Computed values

GAM predicts that Zn₃InGaS₆ (space group R3m) (remark: doubtful: the cells may differ in a second way, such as a distortion that only some of them made, so their differences needn't come from the stated change) has an E_f of -0.53 eV atom⁻¹.